Computed values

| compound | symmetry | system | functional | theoretical E$_g$ [eV] |
|---|---|---|---|---|
| Au$_3$Sb$_2$ (010) | Pbam | thickness t = 16.8 Å | HSE06 | 0.0 |